Computed values

Calculations on ErMn2Ge2 (I4/mmm, No. 139) with vdW-DF-cx yield a theoretical density of 8.78 g cm⁻³, a formation energy with respect to competing phases of -24 meV atom⁻¹ and a total DOS at the Fermi energy of 0.50 per eV per atom.